First-principles data

| Formula | Symmetry | System | Functional | Remark | Result | expt. |
|---|---|---|---|---|---|---|
| zinc-blende CdS | - | - | DFT-PBEsol | - | orientationally averaged effective hole mass (harmonic average) 0.264 m_0; arithmetic mean of the Voigt and Reuss shear moduli 17.50 GPa; polycrystalline Young's modulus (Hill) 47.95 GPa; elastic stiffness c11 74.34 GPa; elastic stiffness c12 55.08 GPa | CdS (P63mc): shear modulus 15 GPa; CdS (hexagonal, P63mc): Young's modulus 42 GPa (polycrystal, 293 K); CdS (wurtzite, zincblende): hole mass 0.8 m_e (300 K) |
| CdTe | - | at 2 GPa | PW91 | - | orientationally averaged effective hole mass (harmonic average) 0.160 m_0 | CdTe (zincblende, F-43m) at ambient pressure: hole mass 0.66 m_e |
| cubic BaF2 | - | - | LDA (VWN) | doubtful | orientationally averaged effective hole mass (harmonic average) 3.478 m_0 | - |
| BeTe | F-43m | +2% uniaxial strain along [111] | RPBE+D3 | - | orientationally averaged effective hole mass (harmonic average) 0.276 m_0 | - |
| rock-salt BaSe | - | -0.5% uniaxial strain along [110] | vdW-DF-C09 | - | orientationally averaged effective hole mass (harmonic average) 0.446 m_0; strain energy Es 0.138 meV per atom; uniaxial stress (tension positive) -0.247 GPa | - |
| AlB2N3 | I-4m2 | -1% biaxial strain in the (100) plane | GLLB-SC | - | orientationally averaged effective hole mass (harmonic average) 0.828 m_0 | - |
| B1 BaTe | - | -2% biaxial strain in the (001) plane | DFT (r2SCAN) | - | orientationally averaged effective hole mass (harmonic average) 0.416 m_0; strain energy Es 9.791 meV per atom; direction-averaged in-plane stress σip (positive for tension) -1.829 GPa | - |
| AlGaP2 | P-4m2, tetragonal | +3.6% biaxial strain in the (110) plane, other dimensions held | DFT-PBE | - | orientationally averaged effective hole mass (harmonic average) 0.247 m_0 | - |
| ZnGeN2 | R-3m, rhombohedral | - | GLLB-SC | - | orientationally averaged effective hole mass (harmonic average) 0.763 m_0 | - |
| AlN | - | - | DFT-PBEsol | - | orientationally averaged effective hole mass (harmonic average) 0.679 m_0 | - |
| marcasite-type OsP2 | Pnnm | - | DFT (r2SCAN) | - | orientationally averaged effective hole mass (harmonic average) 1.038 m_0 | - |
| BaCO3 | R3m, rhombohedral | +4.5% uniaxial strain along [0001], other dimensions held | PBE+D3(BJ) | doubtful | orientationally averaged effective hole mass (harmonic average) 2.575 m_0 | - |
| half-Heusler CoZrSb | F-43m, cubic | on the lattice of ZrCoBi | DFT (r2SCAN) | - | orientationally averaged effective hole mass (harmonic average) 1.251 m_0; largest atomic spin magnetic moment 0.000 μB | - |
| wurtzite BAs | P63mc, hexagonal | - | DFT-PBE | - | orientationally averaged effective hole mass (harmonic average) 0.299 m_0 | - |
| fluorite CdF2 | Fm-3m, cubic | at 2.5 GPa | PBE+SOC | - | orientationally averaged effective hole mass (harmonic average) 2.916 m_0 | - |
| cassiterite (SnO2) | - | - | SCAN | - | orientationally averaged effective hole mass (harmonic average) 1.421 m_0 | - |
| SnPdTi | F-43m, cubic | on the lattice of HfPdSn | DFT-PBEsol | - | orientationally averaged effective hole mass (harmonic average) 0.950 m_0 | - |
| rock-salt RbH | - | - | rSCAN | - | orientationally averaged effective hole mass (harmonic average) 0.975 m_0 | - |
| NaN3 | R-3m, rhombohedral | - | DFT-PBEsol | - | orientationally averaged effective hole mass (harmonic average) 2.239 m_0; elastic stiffness c11 34.96 GPa; elastic stiffness c12 12.63 GPa; elastic stiffness c13 20.50 GPa; elastic stiffness c33 96.21 GPa | - |
| wurtzite MgSe | P63mc | -1% biaxial strain in the (0001) plane | DFT-PBE | - | orientationally averaged effective hole mass (harmonic average) 0.566 m_0; strain energy Es 1.213 meV per atom; direction-averaged in-plane stress σip (positive for tension) -0.728 GPa | - |
| smithsonite (ZnCO3) | R-3c | - | PBE+D4 | - | orientationally averaged effective hole mass (harmonic average) 1.681 m_0 | - |
| wurtzite BP | - | - | r²SCAN+rVV10 | - | orientationally averaged effective hole mass (harmonic average) 0.342 m_0 | - |
| β-Li3Sb | - | +1.6% biaxial strain in the (001) plane, other dimensions held | PBEsol+D3(BJ) | - | orientationally averaged effective hole mass (harmonic average) 0.268 m_0; strain energy Es 2.302 meV per atom; direction-averaged in-plane stress σip (positive for tension) 1.375 GPa | - |
| CaGeN2 | R-3m, rhombohedral | - | DFT-PBEsol | - | orientationally averaged effective hole mass (harmonic average) 0.818 m_0 | - |